DFT results

InGaI₄ (Pnna)
functional: r2SCAN+rVV10
elastic shear modulus: 7 GPa
Young's modulus of elasticity: 17 GPa

Sc₂Al₂Si₃ (R3̄m)
functional: r2SCAN
elastic shear modulus: 46 GPa
Young's modulus of elasticity: 115 GPa

NiP₂ (Pnnm)
functional: r2SCAN
elastic shear modulus: 102 GPa
Young's modulus of elasticity: 251 GPa

Zr₅Cd₄ (P4/mmm)
functional: PBEsol
elastic shear modulus: 34 GPa
Young's modulus of elasticity: 91 GPa

Nb₁₀O₂₃ (C2/m)
functional: r2SCAN
elastic shear modulus: 60 GPa
Young's modulus of elasticity: 162 GPa

Ta₃Pt₂B₄ (Immm)
functional: r2SCAN
elastic shear modulus: 161 GPa
Young's modulus of elasticity: 410 GPa

Al (P63/mmc)
functional: r2SCAN
elastic shear modulus: 41 GPa
Young's modulus of elasticity: 108 GPa
lab value: Al (Fm-3m): shear modulus = 27 GPa (291 K), Young's modulus = 68.9 GPa (wire)

CoGeTe (Pbca)
functional: r2SCAN
elastic shear modulus: 87 GPa
Young's modulus of elasticity: 207 GPa